At the scalar-relativistic ωB97M-V level, an isolated system of two neutral lithium atoms (unrestricted formalism, lowest electronic state obtained) (remark: unlike r2SCAN's) shows a net number of unpaired electrons at 0.5 Å of 0.00, a net number of unpaired electrons at 0.6 Å of 0.00, a net number of unpaired electrons at 0.7 Å of 0.00, a net number of unpaired electrons at 0.8 Å of 0.00, a net number of unpaired electrons at 0.9 Å of 0.00 and a net number of unpaired electrons at 1 Å of 0.00. At the ωB97M-V/C-PCM//B3LYP-D4 level, the Si(NHSiH3)2F-NHSiH3 + 2 HF reaction in water (Si–N cleavage, silicon nitride cluster model) (3 extra explicit H2O, [preassociated etchant] = 1 M, associative mechanism) (remark: this method missed its lab check; the change with temperature is unreliable; ωB97M-V's Si-N barriers are far below those from measured etch rates) shows a log10 of the reaction rate per bond in 1/s from the Eyring equation at 80 °C with the preassociated etchant complex at 1 M of 3.9. According to CCSD(T)//ωB97X-D3(BJ), gaseous PEt3 (name: triethylphosphine) has an IP_vert of 8.33 eV. According to HSE06, the P_{O} defect in monoclinic InGaZnO4 (indium gallium zinc oxide) (P2/m, monoclinic) (Ga and Zn ordered in rows, charge +2, spin 1/2, on the O site with 2 Ga and 2 Zn at a mean 2.03 Å, about C1 symmetry, nucleus: O with 1 Ga at 1.96 Å and 3 In at 2.18 to 2.33 Å, 2.77 Å from the atom with the most spin) (remark: this charge is never the stable one) has an isotropic ¹⁷O HFCC of -9.68 MHz, an anisotropic part b of the ¹⁷O hyperfine interaction (A∥ = a_iso + 2b) of -6.27 MHz, an oxygen-17 quadrupole coupling constant (QCC) of -1.67 MHz, an EFG asymmetry parameter η of 0.85, a Voronoi spin population of the atom of 0.036 electrons and an atomic s spin population ρs (PAW sphere) of 0.001 electrons.